DFT results

Formula  Symmetry  Method  Density of states within about 0.2 eV of the Fermi level [states/eV per atom]
Ba2Ca3Ag2  C2/m  HSE  0.726
LaRuCoB2  I-4m2  BLYP  0.332